1. MgO(100) surface without adsorbates, one impact of a neutral 25 eV Ar atom, incident along the normal, aimed at a point 0.1 Å from the highest Mg atom, on a line that passes 0.10 Å from Mg at the top and 0.09 Å from O 2.1 Å below the top, slab at 0 K, at the moment of the greatest force on the projectile: PBEsol on r²SCAN geometries (remark: not checked against measurements; one trajectory, not a mean) potential energy (relative to the slab at rest and the projectile far away) 10.79 eV
2. fluorinated monoclinic HfO₂(1̄11) surface with 18.3 F atoms per nm², one impact of a neutral 50 eV Kr atom, vertical incidence, aimed 0.1 Å from the highest Hf, line passing 0.54 Å from an F at z = +1.8 Å and 0.10 Å from an Hf at z = 0 (z up from the top), slab 0 K, at the projectile's peak force: r²SCAN (remark: not checked against measurements; one trajectory, not a mean) potential energy (relative to the slab at rest and the projectile far away) 19.23 eV
3. clean (100)-oriented tungsten surface, one impact of a neutral 8 eV He atom, normal incidence, impact line 1.87 Å from a top W atom and 0.60 Å from another W atom 1.5 Å below the top, slab at 0 K, at peak force on the projectile: RPBE on r²SCAN geometries (remark: not checked against measurements; one trajectory, not a mean) potential energy (relative to the slab at rest and the projectile far away) 7.10 eV
4. clean (111)-oriented copper surface, one impact of a neutral 25 eV F atom, θ = 0°, trajectory passing 0.71 Å from one outermost Cu and 1.90 Å from a second outermost Cu, substrate at 0 K, snapshot at the projectile's peak force: r²SCAN+rVV10 on r²SCAN geometries (remark: not checked against measurements; one trajectory, not a mean) potential energy (relative to the slab at rest and the projectile far away) 11.08 eV
5. monolayer graphene in vacuum, one impact of a neutral 25 eV Ar atom, normal incidence, aimed at a point 0.1 Å from the middle of the widest gap between the top atoms, trajectory passing 1.32 Å and 1.36 Å from two topmost C atoms, slab at 0 K, at peak force on the projectile: r²SCAN (remark: not checked against measurements; one trajectory, not a mean) potential energy (relative to the slab at rest and the projectile far away) 14.74 eV
6. reconstructed, unterminated β-Si₃N₄(0001) slab, one impact of a neutral 15 eV Ar atom, at normal incidence, lateral offsets 1.78 Å from N (0.8 Å down from the top) and 0.46 Å from Si (1.9 Å down from the top), surface at 0 K, at F_max on the projectile: r²SCAN (remark: not checked against measurements; one trajectory, not a mean) potential energy (relative to the slab at rest and the projectile far away) 9.31 eV
7. initially clean buckled-dimer Si(100)-p(2×2) with 13.5 F atoms added per nm², one impact of a neutral 25 eV H atom, straight down the normal, aimed 0.72 Å off the F atom sitting 1.0 Å above the top and 1.81 Å off the Si atom sitting 0.2 Å below the top, slab at 0 K, at the point of strongest force on the projectile: r²SCAN (remark: not checked against measurements; one trajectory, not a mean) potential energy (relative to the slab at rest and the projectile far away) 14.81 eV
8. free monolayer of h-BN, one impact of a neutral 25 eV H atom, incident along the normal, on a line that passes 0.71 Å from B at the top and 0.73 Å from N at the top, slab at 0 K, at the moment of the greatest force on the projectile: HSE06 on r²SCAN geometries (remark: not checked against measurements; one trajectory, not a mean) potential energy (relative to the slab at rest and the projectile far away) 10.62 eV